DFT results

Compound & Symmetry & Case & Functional & Remark & Formation energy from the elements [eV/atom] \\
\hline
ordered TiSi₀.₅Sn₀.₅ & P6̄m2, No. 187 & - & DFT-LDA & - & -0.41 \\
HfTiIr2Si4 & Pm & - & rev-vdW-DF2 & doubtful: it includes the strain energy of another functional's geometry & -0.43 \\
Sr4Ga2PN & Amm2 & - & MACE-MPA-0 (machine-learned potential) & - & -0.54 \\
tulameenite (CuPt₂Fe) & - & - & DFT (PBEsol) & not the ground state & -0.15 \\
K2LiFeF6 & P-3m1 & - & DFT (PBE) & - & -2.62 \\
Cr₂Sr₃Ge₄O₁₄ & P1, No. 1 & - & PBE+U & - & -2.44 \\
CaSb₂ & P2₁/m, No. 11 & - & PBE+D3 & doubtful: it includes the strain energy of another functional's geometry & -0.65 \\
CaZnSeTe & P3m1 & - & DFT (PBEsol) & - & -1.01 \\
Ta3SbN4O4 & Cm & - & DFT (PBEsol) & - & -1.59 \\
ordered VGe₀.₂₅Sn₀.₇₅ & P2/m, No. 10 & - & DFT (PBEsol) & - & 0.26 \\
ReMoS₄ & - & ultrathin sheet & DFT (r2SCAN) & - & -0.65 \\
Ag3In4 & I4/mmm & - & PBE+D3(BJ) & doubtful: it includes the strain energy of another functional's geometry & 0.03 \\
Pt₂CoFe & Fm3̄m, No. 225 & - & DFT (PBE) & not the ground state; doubtful: it includes the strain energy of another functional's geometry & 0.03 \\
MnFeAs & P-62m & - & DFT (r2SCAN) & - & -0.23 \\
MoNbN₂ & P3̄m1, No. 164 & - & DFT (PBEsol) & doubtful: it includes the strain energy of another functional's geometry & -0.92 \\
WNbLiO₆ & R3, No. 146 & - & DFT (PBE) & - & -2.40 \\